Computed values

compound; case; theory; remark; result
Zn_Si near the a-SiO₂/a-InGaZnO₄ interface; a-SiO₂ side, 1.0 Å from interface 1, site with 4 O nearest neighbors; TASK; "one site in one model; one charge is only metastable; not converged with the cell's size; the same calculation in HSE06 missed its lab check"; E_t − E_v (0/-1), a-InGaZnO₄ -0.23 eV
interstitial oxygen near the interface between amorphous Al₂O₃ and the underlying amorphous InGaZnO₄; 1.5 Å into the amorphous InGaZnO4 from interface 2, bonded to 1 In + 2 O at charge +2, bonded to 1 Al + 1 Ga + 1 In + 1 Zn at charge -2; HISS; "one site in one model; not converged with the cell's size; the same calculation in HSE06 missed its lab check"; E_t − E_v (+2/+1), a-InGaZnO₄ 1.18 eV
interstitial oxygen near the interface between amorphous HfO₂ and the underlying amorphous InGaZnO₄; 1.1 Å into the amorphous InGaZnO₄ layer from interface #1, charge-+2 geometry bonded to 1 Hf + 1 O + 1 Zn, charge--2 geometry bonded to 2 In + 1 Zn; r²SCAN; "one site in one model; a metastable level in HSE06; the glass itself may hold the carrier; includes a wider rearrangement of the stack; the defect moves or rebonds away from this site; the same calculation in HSE06 missed its lab check"; E_t − E_v (+1/0), a-InGaZnO₄ 0.31 eV